{"formula": "PdNb2Te4Se2", "sg": "Cm", "xc": "PET-OMat-S (machine-learned potential)", "remark": "doubtful: it includes the strain energy of another functional's geometry", "energy relative to the composition-weighted average of PdNb2Se6 and PdNb2Te6 in their C2/m forms [meV/atom]": 0.434}